## LiMgAuIn in #216
r2SCAN meta-GGA results
volumetric mass density: 8.00 g/cm3
ΔE vs. competing phases: -13 meV atom⁻¹
cohesive energy (E_coh): 2.78 eV atom⁻¹
N(EF): 0.22 per eV per atom

## Ag2PbBr4 in #123
r2SCAN meta-GGA results
volumetric mass density: 5.94 g/cm3
ΔE vs. competing phases: 84 meV atom⁻¹

## BiMgO(BO3) in #62
r²SCAN+rVV10 results
volumetric mass density: 5.99 g/cm3
ΔE vs. competing phases: 81 meV atom⁻¹
cohesive energy (E_coh): 5.41 eV atom⁻¹

## MoAl3 in Immm
r2SCAN meta-GGA results
volumetric mass density: 4.91 g/cm3
ΔE vs. competing phases: 44 meV atom⁻¹
cohesive energy (E_coh): 4.41 eV atom⁻¹
N(EF): 0.33 per eV per atom

## Na2S in P63mc
r²SCAN+rVV10 results
volumetric mass density: 1.94 g/cm3
cohesive energy (E_coh): 3.01 eV atom⁻¹
observed: Na2S (Fm-3m): density = 1.86 g/cm³ (298 K), cohesive energy = 2.94 eV per atom (heats of formation)

## Ti3C2O in #194
r2SCAN meta-GGA results
volumetric mass density: 5.01 g/cm3
ΔE vs. competing phases: 36 meV atom⁻¹
cohesive energy (E_coh): 6.98 eV atom⁻¹
N(EF): 0.29 per eV per atom

## Li5S2Cl in #44
r2SCAN meta-GGA results
volumetric mass density: 1.61 g/cm3
cohesive energy (E_coh): 3.49 eV atom⁻¹

## CaLu2O4 in #62
r2SCAN meta-GGA results
volumetric mass density: 8.20 g/cm3
ΔE vs. competing phases: 32 meV atom⁻¹
cohesive energy (E_coh): 6.80 eV atom⁻¹
observed: density = 8.09 g/cm³ (CaFe2O4 type, single crystal, X-ray diffraction)

## ZrSeS in #164
r²SCAN+rVV10 results
volumetric mass density: 4.62 g/cm3
ΔE vs. competing phases: 6 meV atom⁻¹
cohesive energy (E_coh): 5.60 eV atom⁻¹

## CuTh2Te6 in #11
r²SCAN+rVV10 results
volumetric mass density: 7.69 g/cm3
ΔE vs. competing phases: 8 meV atom⁻¹
cohesive energy (E_coh): 4.56 eV atom⁻¹
N(EF): 0.11 per eV per atom

## CaGa2I4 in Cmmm
r²SCAN+rVV10 results
volumetric mass density: 4.29 g/cm3
ΔE vs. competing phases: 76 meV atom⁻¹
cohesive energy (E_coh): 2.95 eV atom⁻¹

## mercuric molybdate (HgMoO4) in #31
r²SCAN+D4 results
volumetric mass density: 6.47 g/cm3

## Mn13ZnSi21P in #5
r2SCAN meta-GGA results
volumetric mass density: 5.50 g/cm3
cohesive energy (E_coh): 4.23 eV atom⁻¹

## LiMg2Ni2Sb2 in R3m
DFT (PBEsol) results
volumetric mass density: 6.03 g/cm3
N(EF): 0.25 per eV per atom

## Sc2NiCu in #225
DFT (PBE) results
volumetric mass density: 5.31 g/cm3
ΔE vs. competing phases: 4 meV atom⁻¹
cohesive energy (E_coh): 4.52 eV atom⁻¹
N(EF): 0.78 per eV per atom

## Na3Dy2(BO3)3 in #5
r2SCAN meta-GGA results
volumetric mass density: 5.06 g/cm3
ΔE vs. competing phases: 10 meV atom⁻¹

## Zr5AlSb3 in #193
r2SCAN meta-GGA results
volumetric mass density: 7.37 g/cm3
ΔE vs. competing phases: -17 meV atom⁻¹
cohesive energy (E_coh): 5.21 eV atom⁻¹
N(EF): 0.46 per eV per atom

## Na2LiAuTe2 in P-6m2
r²SCAN+rVV10 results
volumetric mass density: 5.53 g/cm3
ΔE vs. competing phases: 40 meV atom⁻¹
cohesive energy (E_coh): 2.95 eV atom⁻¹
N(EF): 0.01 per eV per atom

## SbS2F7 in #1
r²SCAN+D4 results
volumetric mass density: 3.10 g/cm3

## Bi2TeI in #166
rev-vdW-DF2 results
volumetric mass density: 7.36 g/cm3
ΔE vs. competing phases: 21 meV atom⁻¹
N(EF): 0.02 per eV per atom

## SrNiP in #194
r2SCAN meta-GGA results
volumetric mass density: 4.95 g/cm3
ΔE vs. competing phases: 52 meV atom⁻¹
cohesive energy (E_coh): 4.23 eV atom⁻¹
N(EF): 0.56 per eV per atom

## tin(IV) dichloride difluoride (SnCl2F2) in #71
rev-vdW-DF2 results
volumetric mass density: 3.14 g/cm3
ΔE vs. competing phases: 91 meV atom⁻¹

## SrAg in #63
r2SCAN meta-GGA results
volumetric mass density: 5.13 g/cm3
ΔE vs. competing phases: -34 meV atom⁻¹
cohesive energy (E_coh): 2.62 eV atom⁻¹
N(EF): 0.61 per eV per atom
observed: SrAg (orthorhombic, Pnma): density = 5.13 g/cm³ (X-ray diffraction)

## BiCdO2I in Cmc21
r²SCAN+rVV10 results
volumetric mass density: 7.13 g/cm3
ΔE vs. competing phases: 18 meV atom⁻¹
cohesive energy (E_coh): 3.38 eV atom⁻¹

## KCON in #167
r2SCAN meta-GGA results
volumetric mass density: 2.38 g/cm3
ΔE vs. competing phases: -53 meV atom⁻¹
cohesive energy (E_coh): 5.16 eV atom⁻¹

## AlRh(BO3)2 in #148
r2SCAN meta-GGA results
volumetric mass density: 4.86 g/cm3
ΔE vs. competing phases: 6 meV atom⁻¹
cohesive energy (E_coh): 6.20 eV atom⁻¹

## rubidium monophosphide (RbP) in #19
r²SCAN+rVV10 results
volumetric mass density: 3.19 g/cm3
ΔE vs. competing phases: 1 meV atom⁻¹
cohesive energy (E_coh): 2.72 eV atom⁻¹

## iodine chloride (ICl) in #176
r²SCAN+D4 results
volumetric mass density: 3.39 g/cm3
ΔE vs. competing phases: 65 meV atom⁻¹
observed: ICl (P21/c): density = 3.86 g/cm³ (293 K, approximate)

## CaCuAl in P-6m2
DFT (PBEsol) results
volumetric mass density: 3.52 g/cm3
N(EF): 0.62 per eV per atom

## wolframite indium orthotantalate
r2SCAN meta-GGA results
volumetric mass density: 8.23 g/cm3
ΔE vs. competing phases: -58 meV atom⁻¹
cohesive energy (E_coh): 6.25 eV atom⁻¹

## Ca2MgAg3 in #166
DFT (PBEsol) results
volumetric mass density: 5.37 g/cm3
N(EF): 0.53 per eV per atom

## SrZnO2 in Cmcm
r2SCAN meta-GGA results
volumetric mass density: 4.80 g/cm3
ΔE vs. competing phases: 173 meV atom⁻¹
cohesive energy (E_coh): 4.39 eV atom⁻¹